Simulation summary

Within HSE06 on r²SCAN geometries, a Zn atom (bonded to 4 O; 3.69 Å from the defect) at interstitial H (charge +1; as a hydroxyl; nearest metals Zn at 2.3 Å, Zn at 2.4 Å, Zn at 2.4 Å, Zn at 2.6 Å and Zn at 2.7 Å) in amorphous In-Ga-Zn-O (In:Ga:Zn = 1:1:4) (remark: such values missed their lab check; a learned potential made the glass; includes a lasting rearrangement of the glass) is found to have a ⁶⁷Zn quadrupolar coupling constant C_Q of -33.6 MHz.
Within rev-vdW-DF2//r²SCAN+rVV10, the reaction HfCl4 → HfCl3* + Cl* (dissociative adsorption) on GaN(10-10) surface without adsorbates (surface cell area 0.99 nm²) (remark: not checked against measurements) is found to have an adsorption energy prior to reaction, negative for binding of -3.43 eV and a reaction energy relative to the separated reactants of -3.18 eV.